Computed values

[G0W0@ωB97X-D3(BJ)//ωB97X-D3(BJ)] gaseous MnO2Cl, name: chlorodioxomanganese (remark: not checked against measurements; a ground state's spin is unsure): E_B of occupied level 7 (numbered from the HOMO, degenerate levels grouped) = 13.1 eV, E_B of occupied level 8 (numbered from the HOMO, degenerate levels grouped) = 13.1 eV, E_B of occupied level 9 (numbered from the HOMO, degenerate levels grouped) = 13.4 eV, E_B of occupied level 10 (numbered from the HOMO, degenerate levels grouped) = 13.4 eV, E_B of occupied level 11 (numbered from the HOMO, degenerate levels grouped) = 13.8 eV, E_B of occupied level 12 (numbered from the HOMO, degenerate levels grouped) = 14.4 eV
[G0W0@ωB97X-D3(BJ)//ωB97X-D3(BJ)] gaseous VO(OH)2, name: dihydroxooxovanadium (remark: not checked against measurements): E_B of occupied level 7 (numbered from the HOMO, degenerate levels grouped) = 13.1 eV, E_B of occupied level 8 (numbered from the HOMO, degenerate levels grouped) = 13.8 eV, E_B of occupied level 9 (numbered from the HOMO, degenerate levels grouped) = 17.3 eV, E_B of occupied level 10 (numbered from the HOMO, degenerate levels grouped) = 28.1 eV, E_B of occupied level 11 (numbered from the HOMO, degenerate levels grouped) = 30.8 eV
[G0W0@ωB97X-D3(BJ)//ωB97X-D3(BJ)] gaseous RhOI, name: iodooxorhodium (remark: not checked against measurements): E_B of occupied level 7 (numbered from the HOMO, degenerate levels grouped) = 11.5 eV, E_B of occupied level 8 (numbered from the HOMO, degenerate levels grouped) = 11.7 eV, E_B of occupied level 9 (numbered from the HOMO, degenerate levels grouped) = 12.0 eV, E_B of occupied level 10 (numbered from the HOMO, degenerate levels grouped) = 13.2 eV, E_B of occupied level 11 (numbered from the HOMO, degenerate levels grouped) = 13.6 eV, E_B of occupied level 12 (numbered from the HOMO, degenerate levels grouped) = 14.6 eV
[G0W0@ωB97X-D3(BJ)//ωB97X-D3(BJ)] gaseous SF3Br, name: bromotrifluorosulfur: E_B of occupied level 7 (numbered from the HOMO, degenerate levels grouped) = 16.0 eV, E_B of occupied level 8 (numbered from the HOMO, degenerate levels grouped) = 17.4 eV, E_B of occupied level 9 (numbered from the HOMO, degenerate levels grouped) = 18.7 eV, E_B of occupied level 10 (numbered from the HOMO, degenerate levels grouped) = 19.5 eV, E_B of occupied level 11 (numbered from the HOMO, degenerate levels grouped) = 19.7 eV
[G0W0@ωB97X-D3(BJ)//ωB97X-D3(BJ)] gaseous Zr(CH2tBu)Cl3, name: trichloro(neopentyl)zirconium (remark: not checked against measurements): E_B of occupied level 7 (numbered from the HOMO, degenerate levels grouped) = 13.3 eV, E_B of occupied level 8 (numbered from the HOMO, degenerate levels grouped) = 13.3 eV, E_B of occupied level 9 (numbered from the HOMO, degenerate levels grouped) = 14.1 eV, E_B of occupied level 10 (numbered from the HOMO, degenerate levels grouped) = 14.5 eV, E_B of occupied level 11 (numbered from the HOMO, degenerate levels grouped) = 15.4 eV, E_B of occupied level 12 (numbered from the HOMO, degenerate levels grouped) = 15.8 eV
[G0W0@ωB97X-D3(BJ)//ωB97X-D3(BJ)] gaseous Nb(NtBu)(OH), name: (tert-butylimido)(hydroxo)niobium (remark: not checked against measurements; a ground state's spin is unsure): E_B of occupied level 7 (numbered from the HOMO, degenerate levels grouped) = 12.0 eV, E_B of occupied level 8 (numbered from the HOMO, degenerate levels grouped) = 12.2 eV, E_B of occupied level 9 (numbered from the HOMO, degenerate levels grouped) = 12.3 eV, E_B of occupied level 10 (numbered from the HOMO, degenerate levels grouped) = 13.0 eV, E_B of occupied level 11 (numbered from the HOMO, degenerate levels grouped) = 13.7 eV, E_B of occupied level 12 (numbered from the HOMO, degenerate levels grouped) = 15.0 eV
[G0W0@ωB97X-D3(BJ)//ωB97X-D3(BJ)] gaseous CuF(hfac), name: fluoro(hexafluoroacetylacetonato)copper (remark: not checked against measurements): E_B of occupied level 7 (numbered from the HOMO, degenerate levels grouped) = 13.3 eV, E_B of occupied level 8 (numbered from the HOMO, degenerate levels grouped) = 13.6 eV, E_B of occupied level 9 (numbered from the HOMO, degenerate levels grouped) = 13.8 eV, E_B of occupied level 10 (numbered from the HOMO, degenerate levels grouped) = 14.2 eV, E_B of occupied level 11 (numbered from the HOMO, degenerate levels grouped) = 14.6 eV, E_B of occupied level 12 (numbered from the HOMO, degenerate levels grouped) = 14.6 eV
[G0W0@ωB97X-D3(BJ)//ωB97X-D3(BJ)] gaseous MoCp2, name: bis(cyclopentadienyl)molybdenum (remark: not checked against measurements): E_B of occupied level 7 (numbered from the HOMO, degenerate levels grouped) = 9.8 eV, E_B of occupied level 8 (numbered from the HOMO, degenerate levels grouped) = 12.2 eV, E_B of occupied level 9 (numbered from the HOMO, degenerate levels grouped) = 13.0 eV, E_B of occupied level 10 (numbered from the HOMO, degenerate levels grouped) = 13.5 eV, E_B of occupied level 11 (numbered from the HOMO, degenerate levels grouped) = 13.7 eV, E_B of occupied level 12 (numbered from the HOMO, degenerate levels grouped) = 17.4 eV
[G0W0@ωB97X-D3(BJ)//ωB97X-D3(BJ)] gaseous Rh(cod), name: (1,5-cyclooctadiene)rhodium (remark: not checked against measurements): E_B of occupied level 7 (numbered from the HOMO, degenerate levels grouped) = 8.1 eV, E_B of occupied level 8 (numbered from the HOMO, degenerate levels grouped) = 9.6 eV, E_B of occupied level 9 (numbered from the HOMO, degenerate levels grouped) = 10.0 eV, E_B of occupied level 10 (numbered from the HOMO, degenerate levels grouped) = 11.3 eV, E_B of occupied level 11 (numbered from the HOMO, degenerate levels grouped) = 12.0 eV, E_B of occupied level 12 (numbered from the HOMO, degenerate levels grouped) = 12.3 eV
[G0W0@ωB97X-D3(BJ)//ωB97X-D3(BJ)] gaseous WOI, name: iodooxotungsten (remark: not checked against measurements): E_B of occupied level 7 (numbered from the HOMO, degenerate levels grouped) = 11.3 eV, E_B of occupied level 8 (numbered from the HOMO, degenerate levels grouped) = 11.7 eV, E_B of occupied level 9 (numbered from the HOMO, degenerate levels grouped) = 13.3 eV, E_B of occupied level 10 (numbered from the HOMO, degenerate levels grouped) = 13.6 eV, E_B of occupied level 11 (numbered from the HOMO, degenerate levels grouped) = 13.9 eV, E_B of occupied level 12 (numbered from the HOMO, degenerate levels grouped) = 21.1 eV
[G0W0@ωB97X-D3(BJ)//ωB97X-D3(BJ)] gaseous Zn(NH2), name: amidozinc (remark: not checked against measurements): E_B of occupied level 7 (numbered from the HOMO, degenerate levels grouped) = 17.1 eV, E_B of occupied level 8 (numbered from the HOMO, degenerate levels grouped) = 17.2 eV, E_B of occupied level 9 (numbered from the HOMO, degenerate levels grouped) = 25.5 eV
[G0W0@ωB97X-D3(BJ)//ωB97X-D3(BJ)] gaseous Cr(PF3)3, name: tris(trifluorophosphine)chromium (remark: not checked against measurements; a ground state's spin is unsure): E_B of occupied level 7 (numbered from the HOMO, degenerate levels grouped) = 12.7 eV, E_B of occupied level 8 (numbered from the HOMO, degenerate levels grouped) = 12.7 eV, E_B of occupied level 9 (numbered from the HOMO, degenerate levels grouped) = 13.7 eV, E_B of occupied level 10 (numbered from the HOMO, degenerate levels grouped) = 14.1 eV, E_B of occupied level 11 (numbered from the HOMO, degenerate levels grouped) = 15.5 eV, E_B of occupied level 12 (numbered from the HOMO, degenerate levels grouped) = 15.9 eV